DFT results

When Bi₂CoO₆ [P3̄1m, no. 162] (ε_[0001] = +0.8%, uniaxial) is calculated with DFT-PBEsol, the mean atomic volume is 12.3 A^3/atom.